Simulation summary

Formula	Case	Theory	Remark	Result
interstitial O in amorphous In-Ga-Zn oxide (In:Ga:Zn = 1:3:6)	mean over sites	DD-PBE0	a learned potential made the glass; not checked against measurements; it may sooner change its charge at some sites; a lower hop is often missed	lowest single-hop barrier (charge -2, the spare oxide ion moves on) 0.81 eV
cubic diamond (carbon)	substitutional silver atom, charge +2, spin 1/2, about C3v symmetry, nucleus: C with 3 C at 1.49 Å and 1 Ag at 1.89 Å, with the most spin	HSE06	-	smallest-magnitude principal value of the ¹³C hyperfine tensor 14.9 MHz; principal ¹³C hyperfine coupling constant of intermediate magnitude 14.9 MHz; largest-magnitude principal value of the ¹³C hyperfine tensor 193 MHz; core-polarization contribution to the ¹³C isotropic hyperfine coupling constant -72.1 MHz